Simulation summary

Within DFT (PBE), ordered Ga<sub>0.5</sub>Al<sub>0.5</sub>As<sub>0.5</sub>Sb<sub>0.5</sub> (R3m) is found to have an elastic constant C33 of 112.6 GPa and an elastic constant C44 of 29.57 GPa.
Ti<sub>2</sub>TaWN<sub>2</sub> (P4mm) was studied in DFT (PBEsol), where its elastic constant C33 equals 288.8 GPa and its elastic constant C44 equals 99.92 GPa.
Within DFT (PBE), ZrTaN<sub>2</sub> (P-6m2) is found to have an elastic constant C33 of 563.2 GPa and an elastic constant C44 of 131.7 GPa.
Within DFT (PBE), TaNbAsP (P3m1) is found to have an elastic constant C33 of 373.2 GPa, an elastic constant C44 of 180.6 GPa, a Poisson's ratio (Hill average) of 0.241, a longitudinal speed of sound in a polycrystal of 5.921 km/s, a transverse speed of sound in a polycrystal of 3.460 km/s and an elastic Debye temperature of 446.1 K.